{"compound": "amorphous gallium-zinc oxide (2:1 Ga:Zn)", "system": "Ga atom (with a share of the trapped electrons; neighbours O at 1.88, 1.91 and 2.04 Å; nearest metal Zn at 2.37 Å; 5.64 Å from the defect) at interstitial H (charge -1; as a hydroxyl; nearest metals Ga at 2.4 Å, Ga at 2.4 Å, Ga at 2.6 Å, Ga at 2.9 Å and Ga at 3.0 Å)", "method": "r2SCAN", "remark": "such values missed their lab check; a learned potential made the glass; metals trap two of the electrons; includes a lasting rearrangement of the glass", "⁷¹Ga quadrupole coupling C_Q (eQV_zz/h) [MHz]": -29.1, "EFG asymmetry parameter η": 0.67}
{"compound": "V2N", "space_group": "No. 162", "system": "Hf diffusion by exchange with a vacancy, substituting for V, as a complex with a vacant V site", "method": "RPBE on r2SCAN geometries", "remark": "not checked against measurements; activation energies built on it missed their lab check", "migration barrier in all three dimensions [eV]": 2.51, "energy of the highest solute–vacancy exchange transition state above the lowest-energy solute–vacancy pair [eV]": 1.98}
{"compound": "gas-phase oxidative addition of CH4 to Ru(CH2CHCH2)2 to form RuH(CH2CHCH2)2(CH3)", "method": "ωB97X-D3(BJ)", "singlet TS entropy with respect to the isolated reactants (step 2 of 2, 298 K, 1 bar) [J/(mol K)]": -147.8, "vibrational zero-point term in H(TS) − H(separated reactants) for elementary step 2 of 2 along the singlet route [kJ/mol]": 2.5}
{"compound": "Ti(OiPr)4 adsorbed on bare Ti(0001)", "system": "coverage 0.64 per nm², intact", "method": "rev-vdW-DF2", "remark": "the same calculation in r2SCAN+rVV10 missed its lab check; partly dissociated, with a bond stretched by over 18%; at best metastable, as a reacted form is lower in r2SCAN+rVV10", "ΔE_ads (negative means binding) [eV]": -5.06}
{"compound": "a-InGaZnO (In:Ga:Zn = 1:2:1)", "system": "Ga atom (bonded to 4 O; 3.98 Å from the defect) at an O vacancy holding one H (charge -1; as H on metal; the missing O was bonded to 1 In and 2 Ga; nearest metals Ga at 1.9 Å, In at 2.0 Å, Ga at 2.5 Å, Zn at 2.7 Å and In at 3.1 Å)", "method": "LAK on r2SCAN geometries", "remark": "such values missed their lab check; a learned potential made the glass; metals trap two of the electrons, and in HSE06 such forms are almost never as stable as charge +1; includes a lasting rearrangement of the glass", "⁷¹Ga quadrupole coupling C_Q (eQV_zz/h) [MHz]": -11.9}
{"compound": "dissociation step *Zn(C2H5)2Cl → *Zn(C2H5)Cl + *C2H5 on the (110) facet of W", "method": "optB88-vdW//rev-vdW-DF2", "remark": "the same calculation in rev-vdW-DF2 missed its lab check; a bond is so stretched that an adsorbate may be little more than its pieces; the path may not begin at the reactant's pose; a reactant or product has no intact minimum; further bonds break past the saddle", "E_a from the adsorbed reactant [eV]": 0.02}
{"compound": "Ru2Al3", "space_group": "No. 139", "system": "one Br atom captured by the Al monovacancy, lowest-energy V_Al site, Br coordination: 5 Ru + 5 Al, incl. E_f(V_Al), μ_Br from HBr with H2 released, μ_Al from pure Al", "method": "PBEsol on rescaled r2SCAN geometries", "remark": "not checked against measurements", "dissolution energy neglecting zero-point vibrations [eV]": 3.25, "ZPE-corrected solution energy (ZPE from r2SCAN) [eV]": 3.26}
{"compound": "a-InGaZnO (In:Ga:Zn = 2:1:2)", "system": "O atom (bonded to 1 Ga and 2 Zn; to 1 In, 1 Ga and 2 Zn without the defect; 1.64 Å from the defect) at interstitial H (charge +1; as a hydroxyl; nearest metals Ga at 2.5 Å, Ga at 2.5 Å, Zn at 2.6 Å, In at 2.7 Å and In at 2.7 Å)", "method": "r2SCAN", "remark": "not checked against measurements; a learned potential made the glass; includes a lasting rearrangement of the glass; without the cell's charged background, about 0.2 eV higher per unit of positive charge; with the core hole its sign may differ", "initial-state contribution to the O 1s binding energy shift from the average over O atoms in the defect-free film [eV]": 0.25, "O 1s binding energy shift in the initial-state approximation, relative to the same atom without the defect [eV]": -0.63}
{"compound": "amorphous gallium-zinc oxide (1:5 Ga:Zn)", "system": "H atom (of a hydroxyl; nearest O at 0.992 and 1.59 Å; its O has Zn at 2.01 Å (which has 4 O), Zn at 2.04 Å (4 O), Zn at 2.11 Å (4 O)) at interstitial H (charge -1; as a hydroxyl; nearest metals Zn at 2.4 Å, Ga at 2.4 Å, Zn at 2.5 Å, Zn at 2.7 Å and Zn at 2.7 Å)", "method": "LAK on r2SCAN geometries", "remark": "such values missed their lab check, which had only other elements; a learned potential made the glass; metals trap two of the electrons, and in HSE06 such forms are almost never as stable as charge +1; includes a lasting rearrangement of the glass", "²H quadrupole coupling constant C_Q [MHz]": 0.199, "EFG asymmetry parameter η": 0.01}
{"compound": "a-InGaZnO (In:Ga:Zn = 3:2:1)", "system": "Ga atom (bonded to 4 O; to 5 O without the defect; 2.90 Å from the defect) at interstitial H (charge +1; as a hydroxyl; nearest metals Ga at 2.5 Å, In at 2.6 Å, In at 2.7 Å, In at 2.8 Å and In at 2.8 Å)", "method": "r2SCAN", "remark": "such values missed their lab check; a learned potential made the glass", "⁷¹Ga quadrupole coupling C_Q (eQV_zz/h) [MHz]": -26.8, "EFG asymmetry parameter η": 0.50}
{"compound": "a-InGaZnO (In:Ga:Zn = 1:4:1)", "system": "O atom (bonded to 1 In and 2 Ga; 2.95 Å from the defect) at an O vacancy holding one H (charge -1; as H on metal; the missing O was bonded to 1 In, 1 Ga and 1 Zn; nearest metals Ga at 1.5 Å, In at 1.8 Å, Zn at 2.3 Å, In at 3.4 Å and Ga at 3.6 Å)", "method": "LAK on r2SCAN geometries", "remark": "such values missed their lab check; a learned potential made the glass; metals trap two of the electrons, and in HSE06 such forms are almost never as stable as charge +1", "¹⁷O quadrupolar coupling constant C_Q [MHz]": 4.42}
{"compound": "parallel MgCl2/ZrS2 bilayer (MgCl2 on top) in AbC CaB stacking", "system": "sites labeled bottom to top, uppercase for anions and lowercase for cations, strained to the same lattice parameter", "method": "HSE06-D3(BJ) on r2SCAN+rVV10 geometries", "remark": "not checked against measurements; sensitive to the layer spacing, which this method didn't relax", "ΔE_stack vs. AbC AbC [meV per unit cell]": 78.56}